Calculated properties

[LDA] PdSe2 [Fd-3m]: mean density of states in a window of roughly ±0.4 eV centred on EF = 0.321 states/eV per atom
[LDA] Y6Ir4AgAu [I4/mmm]: mean density of states in a window of roughly ±0.4 eV centred on EF = 0.576 states/eV per atom
[LDA] Pb3Si5C6Ge2 [P3m1, no. 156]: mean density of states in a window of roughly ±0.4 eV centred on EF = 0.236 states/eV per atom
[HSE06] BaSrZrTaO6 [P42/mmc, no. 131]: mean density of states in a window of roughly ±0.4 eV centred on EF = 0.173 states/eV per atom
[r2SCAN+D3(BJ)] NbPt3S3Se5 [P3m1, no. 156], uniaxial strain ∥ [0001]: +2.25%, transverse dimensions constant: mean density of states in a window of roughly ±0.4 eV centred on EF = 0.293 states/eV per atom, energy relative to the unstrained structure = 0.862 meV atom⁻¹, stress along the uniaxial loading direction (positive for tension) = 0.610 GPa
[r2SCAN] Ca2CoCuO4 [Immm, no. 71], 50% unlike-species pairs, Immm ordering: mean density of states in a window of roughly ±0.4 eV centred on EF = 0.320 states/eV per atom, spin polarisation of the electronic states near the Fermi level = -67.90 %, maximum site-projected spin moment = 2.601 μ_B
[PBEsol] VPb2 [Fddd]: mean density of states in a window of roughly ±0.4 eV centred on EF = 0.785 states/eV per atom
[r2SCAN] Nb2WSi3C6 [P3m1], -2% uniaxial strain along [1-100]: mean density of states in a window of roughly ±0.4 eV centred on EF = 0.270 states/eV per atom, energy relative to the unstrained structure = 4.780 meV atom⁻¹, stress along the uniaxial loading direction (positive for tension) = -6.428 GPa
[r2SCAN] PtBiS [P213, no. 198]: mean density of states in a window of roughly ±0.4 eV centred on EF = 0.421 states/eV per atom
[OFR2] TiPdGe [Pnma, no. 62], P = 10 GPa: mean density of states in a window of roughly ±0.4 eV centred on EF = 0.398 states/eV per atom
[rSCAN] CrPd2 [Fmmm, no. 69]: mean density of states in a window of roughly ±0.4 eV centred on EF = 0.813 states/eV per atom, maximum site-projected spin moment = 3.281 μ_B
[r2SCAN] MnFe2SiGe [Pmma, no. 51]: mean density of states in a window of roughly ±0.4 eV centred on EF = 0.569 states/eV per atom, spin polarisation of the electronic states near the Fermi level = -27.98 %, maximum site-projected spin moment = 3.271 μ_B, ΔE vs. P2/m order = -2.339 meV atom⁻¹
[r2SCAN] Zr3TaV8 [R3m, no. 160]: mean density of states in a window of roughly ±0.4 eV centred on EF = 1.671 states/eV per atom
[LDA] Pb3Au2Hg2Sb4 [P-3m1, no. 164], constrained to the Ca3Au2Hg2Sb4 lattice (remark: doubtful: the average over energy may be far from the value at the Fermi level itself, and can even change the other way): mean density of states in a window of roughly ±0.4 eV centred on EF = 0.325 states/eV per atom
[r2SCAN+rVV10] CrMoS4Cl [P4/nmm, no. 129]: mean density of states in a window of roughly ±0.4 eV centred on EF = 0.237 states/eV per atom, G_Hill = 17.79 GPa, Young's modulus (Voigt–Reuss–Hill average) = 45.83 GPa, maximum site-projected spin moment = 2.774 μ_B, Poisson's ratio νH in the Hill approximation = 0.288
[WC] Nb2RuAg3 [P63/mmc]: mean density of states in a window of roughly ±0.4 eV centred on EF = 1.051 states/eV per atom